Computed values

crystal; case; functional; remark; work function [eV]
HfNbS4; sheet, -1% in-plane biaxial strain; DFT-PBEsol; -; 5.4
TaNbS2Se2; sheet, +1.6% biaxial strain in its plane; AM05; -; 4.9
TaWTe4; sheet, -1.5% biaxial strain in its plane; DFT-r2SCAN; -; 5.0
W4Te3S5; sheet; WC; doubtful; 5.0
TiSe2; sheet; DFT-PBE; -; 5.3
WMoO6; sheet, -1.5% in-plane biaxial strain; DFT-PBE; doubtful; 7.9
ReMoS2Se2; sheet; rev-vdW-DF2; doubtful; 4.3
GeSb2S4; sheet, +1% in-plane biaxial strain; vdW-DF-cx; doubtful; 6.0
CuCrO4; sheet; RPBE; -; 6.8
TaTe2; sheet; DFT-PBE; -; 4.4
C; sheet, in-plane uniaxial ε = -0.5%, ⊥ shortest lattice translation; DFT-HSE06; doubtful; 4.3
ZrSnTe4; sheet; PW91; -; 5.2